MS1 predicts that the (101) surface of Au5Ag4Ge (space group P4/mmm) (11.4 Å film) (remark: doubtful: it includes the strain energy of another functional's geometry) has a surface energy of 0.93 J/m2.
SevenNet-l3i5 (machine-learned potential) predicts that ordered Hg0.2Zn0.8S0.6Te0.4 (11-20) (space group No. 160) (4.1 Å thick) has a surface energy of 0.12 J/m2.
vdW-DF-cx predicts that SnInY (11-20) (space group No. 156) (6.9 Å thick) (remark: doubtful: it includes the strain energy of another functional's geometry) has a surface energy of 0.93 J/m2.
HISS gives Bi2AuSb (10-10) (space group No. 166) (6.2 Å thick) (remark: doubtful: it includes the strain energy of another functional's geometry) a surface energy of 0.34 J/m2.
DFT (PBEsol) predicts that ordered ZnS0.6Se0.4 (010) (space group No. 44) (9.7 Å thick) has a surface energy of 0.54 J/m2.
r2SCAN meta-GGA gives ScY2Mg (110) (space group No. 99) (12.4 Å thick) a surface energy of 1.03 J/m2.
SevenNet-0 (machine-learned potential) predicts that eta-manganese(II) nitride (110) (7.9 Å thick) (remark: not the ground state) has a surface energy of 0.80 J/m2.
DFT (PBEsol) predicts that Al2Cu3Au (001) (space group No. 141) (23.0 Å thick) has a surface energy of 1.82 J/m2.